Computed values

| formula | case | theory | remark | activation energy in the easiest direction minus the bulk value [eV] | Qgb − Qv + E_seg (minimum over directions, E_seg < 0 for segregation) [eV] |
|---|---|---|---|---|---|
| W diffusion along the Σ7 (21-30)[0001] symmetric tilt grain boundary in hcp Ru | - | RPBE | the same calculation in r2SCAN missed its lab check; may depend on the cell's width | -2.39 | -2.69 |
| O diffusion along the coincidence interface of Mo(110) with N-terminated TiN(111) | 14:13 heterointerface supercell, azimuthal angle 0.8°, misfit strain of 0.2% and -2.7% accommodated in TiN | DFT (PBEsol) | the same calculation in r2SCAN missed its lab check; an idealized interface; the path in the bulk is nearly flat, and its top is unsure | 1.63 | -0.25 |